r2SCAN-D4//ωB97X-D3(BJ) predicts that the pre-abstraction complex for ZrF4 + GeH3 → ZrF3 + GeH3F (gas phase) (in the doublet electronic state) (remark: not checked against measurements) has a ΔH(298 K) relative to separated reactants of -14.8 kJ mol⁻¹.
HSE06 on r2SCAN geometries predicts that an In atom (bonded to 5 O; to 6 O without the defect; 2.52 Å from the defect) at an O vacancy (charge +2; the missing O was bonded to 3 In and 1 Ga; nearest metals In at 2.2 Å, Ga at 2.2 Å, In at 2.3 Å, In at 2.5 Å and In at 3.3 Å) in amorphous InGaO_x (In/Ga = 3/1) (remark: such values missed their lab check, which had only other elements; a learned potential made the glass; the structure isn't a minimum in HSE06) has a ¹¹⁵In NMR quadrupolar coupling parameter C_Q of 345 MHz.
binary-encounter-Bethe (BEB) theory on G0W0 levels//ωB97X-D3(BJ) gives gaseous AlH(OSiMe3) (name: hydrido(trimethylsiloxo)aluminium) (remark: not checked against measurements) a Maxwellian-averaged ionization rate coefficient at an electron temperature of 2 eV of 6.3e-16 m³/s, a Maxwellian-averaged ionization rate coefficient at an electron temperature of 3 eV of 4.4e-15 m³/s, a Maxwellian-averaged ionization rate coefficient at an electron temperature of 5 eV of 2.7e-14 m³/s and a Maxwellian-averaged ionization rate coefficient at an electron temperature of 10 eV of 1.3e-13 m³/s.
RPBE on rescaled r2SCAN geometries gives an extra O atom in amorphous Ru50Zr50 (in one cell, at the most stable site, with nearby atoms Zr 2.09, Zr 2.14, Zr 2.16, Zr 2.17 Å away, without zero-point energy) (remark: not checked against measurements; a most stable site has a host atom moved to another place, and a lower one may have been missed; a learned potential made the glass) a solution energy Es per dissolved atom at the energetically preferred site, from O2 gas (spin S = 1) of -4.53 eV.
r²SCAN gives P trapped at a vacancy of Al in Mo3Al (Pm-3n) (remark: not checked against measurements) a base-10 logarithm of the number of vacancies per host atom needed to bind half of the phosphorus atoms at 100 °C of -107.6, a base-10 logarithm of the number of vacancies per host atom needed to bind half of the phosphorus atoms at 400 °C of -59.7 and a base-10 logarithm of the number of vacancies per host atom needed to bind half of the phosphorus atoms at 800 °C of -37.5.
r2SCAN+rVV10 gives the band of the bend of OH bonded to Ru and Si (mixed with the bend of OH bonded to Si; one mode per cell) at the reacting site before the step O-H* + O-Ru(EtCp)* → (O)2Ru* + EtCpH (earlier: Ru(EtCp)(dmpd) binds at O-H and loses dmpd as Hdmpd; dmpd = 2,4-dimethylpentadienyl) on amorphous SiO2 with a surface OH density of 4.1 nm⁻² (lateral cell size 1.5 nm²) (remark: one small patch, and a learned potential made the glass) a weight of the assigned motion in the band of 57 %.
r2SCAN+rVV10 predicts that a regular gallium–oxygen bond near the interface of Al2O3 on Al0.25Ga0.75N(0001) (0.1 Å into the amorphous Al2O3 from interface 1, the Ga face, (0001), of Al0.25Ga0.75N against Al2O3, total charge 0, reaction: Ga-O + H2 → Ga-H + H-O) (remark: one path at one site in one model; not checked against measurements) has an ETS − EIS of 1.02 eV, an Ea,rev of 0.47 eV and an energy of reaction (final minus initial state) of 0.55 eV.
HSE predicts that Zr incorporated on the Y sublattice adjacent to an Y vacancy in cubic Y2O3 (Ia-3, cubic) (charge -1, spin 1/2, on the Y site with 6 O at a mean 2.28 Å and the Y site with 6 O at a mean 2.28 Å, about C1 symmetry, nucleus: O with 4 Y at 2.26 to 2.37 Å, 2.76 Å from the atom with the most spin) (remark: this charge is never the stable one) has a ¹⁷O principal hyperfine coupling constant (smallest in magnitude) of 1.28 MHz, an intermediate-magnitude principal value of the ¹⁷O hyperfine tensor of 1.34 MHz, a principal component of A(¹⁷O) with the largest absolute value of -21.2 MHz and a core spin-polarisation contribution to A_iso(¹⁷O) of 6.24 MHz.
TASK on r2SCAN geometries predicts that Ge_Zn-doped Zn2SnO4 (P4122) at 3.12% Zn-site occupancy, 7.7×10²⁰ cm⁻³ (neutral impurity under periodic boundary conditions, site surrounded by 6 O, site-symmetry group 2, cell held at the undoped r2SCAN lattice, without spin-orbit coupling) (remark: not checked against measurements; another form is close in energy, and other methods may prefer it) has a doped-to-undoped band velocity ratio at the Fermi surface, corrected for supercell band folding of 1.02, an unfolded-band spectral weight at kF of 93 %, a site-projected band weight on Ge (Fermi surface) of 2.3 % and a host band weight on the substitution site before doping (at the Fermi surface) of 0.5 %.
harmonic transition-state theory on RPBE//rev-vdW-DF2 gives the reaction Rh(cod)(Cp)* → Rh(cyclo[CCH2CH2CHCHCH2CH2CH])(Cp)* + H* on Rh(211) precovered with 1.1 (Cp) per nm² (1.78 nm² cell, cod: 1,5-cyclooctadiene) (remark: may be too fast, as any rise to the separated fragments isn't counted) a base-10 logarithm of the reaction probability per incident gas molecule at 300 °C, if not blocked by the layer of -25.4.
DD-PBE0 on HSE06 geometries gives La incorporated on the Hf sublattice adjacent to Ta incorporated on the Hf sublattice in ferroelectric orthorhombic HfO2 (charge -3, spin 1/2, about C1 symmetry, nucleus: O with 1 Ta at 2.05 Å, 2 Hf at 2.07 Å and 1 La at 2.57 Å, 2.05 Å from the atom with the most spin) (remark: the electron may be partly the host's own; the sign means little, as η is near 1) a CQ(¹⁷O) of -1.31 MHz.
r²SCAN gives Al incorporated on the B sublattice adjacent to Si incorporated on the B sublattice in h-BN (at the measured lattice, charge +1, atom: Al with 4 N at 1.75 to 2.09 Å, part of the defect) a ground-state partial charge on aluminum from Bader analysis of 2.40 e.
PBEsol ΔSCF on r2SCAN+rVV10 geometries gives a Cl atom (bonded to 2 Ga of the surface) of reacted Cl2 (split into Cl (on O) and Cl (on Ga)) on clean β-Ga2O3(010) slab (adsorption density 0.73 nm⁻²) (remark: not checked against measurements; the surface is metastable, as it has a lower form; other products may be lower) a Cl 2p3/2 core-level shift (CLS) from Cl bonded to Cl in the free Cl2 molecule of -2.42 eV.
harmonic transition-state theory on RPBE//rev-vdW-DF2 gives the reaction Si3H8* → SiH3SiHSiH3* + H* on Ru/Si-terminated CsCl-type RuSi(110) precovered with 12.3 O per nm² (0.97 nm² cell) (remark: the surface itself rearranges; the layer rearranges into a lower form than its reference; an adsorbed state may be short-lived; it may split as it lands; the layer has a lower arrangement that the search missed; the barrier may be too high, as the path starts above the reactants' lowest state; counts from the reactant's rearranged layer; the top may be too high, as its layer is in a higher form than the reactant's; the search may have missed a lower arrangement of the layer; may include a further rebuilding of the surface; a lower path, on which other bonds change too, may exist; the reactant is unbound in this method, so this means little) a log10(kf/s⁻¹) at 200 °C of 2.2, a log10(kf/s⁻¹) at 300 °C of 3.8 and a log10(kf/s⁻¹) at 400 °C of 5.0.
PBEsol ΔSCF on HSE06 geometries predicts that a Si atom (bonded to 1 F at 1.60 Å, 1 O at 1.65 Å, 1 Si at 2.31 Å and 1 Ge at 2.33 Å; bonded to the added F; 0.7 Å into the Si0.75Ge0.25 from the Si0.75Ge0.25/SiO2 interface at the channel's upper face) at a Si dangling bond (backed by one Ge, one O and one Si) with added F (charge 0; 0.2 Å into the Si0.75Ge0.25 from the Si0.75Ge0.25/SiO2 interface at the channel's upper face) in a stack of HfO2/SiO2 on strained Si0.75Ge0.25(001) lattice-matched in plane to Si (remark: atoms' shifts narrowly missed their lab check; one small model of the interface; the alloy is an ordered stand-in; the frozen core made Si's shifts 12% too large in test molecules) has a ΔEB(Si 2p) relative to the same atom in the defect-free system of 0.85 eV, an initial-state part of the defect-induced Si 2p BE shift (same atom, with vs. without the defect) of 0.71 eV and a final-state contribution to the Si 2p core-level shift relative to the same atom without the defect of 0.14 eV.
rev-vdW-DF2 predicts that the reaction CH3CH2I* → C2H5* + I* on Ru(0001) precovered with 9.8 CO per nm² (1.02 nm² cell) (remark: this method missed its lab check on clean surfaces' barriers; any barrier to entering the layer is left out) has an ETS − E(gas-phase reactant) of -0.69 eV.